| Crystal | Space group | Functional | Remark | Net moment [μB/atom] |
|---|---|---|---|---|
| orthorhombic Ge4 Si2 V3 | C222 | DFT-r2SCAN | the magnetic order is undecided | 0.11 |
| Ti3Nb2Ge3 | P63/mcm | DFT (LDA) | - | 0.00 |
| Cs3Cu2I5 | Pnma | r2SCAN+rVV10 | - | 0.00 |
| rhombohedral Ca1 H11 La3 | R3m | DFT-r2SCAN | - | 0.00 |
| Ca5Pt2Sb | I4/mcm | DFT-r2SCAN | - | 0.00 |
| monoclinic Al3 B1 O6 | P2_1 | DFT (LDA) | - | 0.00 |
| 2H-YCuO2 | P6_3/mmc | DFT-r2SCAN | - | 0.00 |
| α-Ta2C | P-3m1 | DFT-r2SCAN | - | 0.00 |
| trigonal Ge2 O14 Pb3 Ti3 Zn1 | P321 | DFT-r2SCAN | - | 0.00 |
| orthorhombic Na1 P4 Pd4 Rb1 | Pmc2_1 | DFT-r2SCAN | - | 0.00 |
| tetragonal Ba1 F4 Tl2 | I4/mmm | r2SCAN+rVV10 | - | 0.00 |
| tetragonal F10 Pb4 Zn1 | I4/mmm | DFT-r2SCAN | - | 0.00 |
| monoclinic Ge2 S1 Se1 | P2_1/m | r2SCAN+rVV10 | - | 0.00 |
| orthorhombic Ga1 Ge1 La1 O5 | Pbam | DFT-r2SCAN | - | 0.00 |
| Nb3V2Ge3 | P63/mcm | DFT-r2SCAN | the magnetic order is undecided | 0.05 |
| triclinic O4 Pb1 Rb4 | P-1 | DFT-r2SCAN | - | 0.00 |
| MnBrCl | P2/m | r2SCAN+rVV10 | - | 0.00 |
| orthorhombic Al2 Ba1 Ge2 La2 | Imm2 | DFT-r2SCAN | - | 0.00 |
| trigonal Cs2 Pd2 Pt1 | P-3m1 | DFT-r2SCAN | - | 0.00 |
| NdNiSb | P4/nmm | DFT-r2SCAN | 4f moments left out | 0.00 |
| orthorhombic Nb3 Ni12 Ti1 | Pmm2 | DFT-r2SCAN | - | 0.00 |
| orthorhombic Cu1 Ga1 Si2 Sr4 | Amm2 | r2SCAN+rVV10 | - | 0.10 |
| orthorhombic Al1 Ru2 Th2 | Immm | DFT-r2SCAN | - | 0.00 |
| monoclinic C1 Na4 O4 | C2/c | DFT-r2SCAN | - | 0.00 |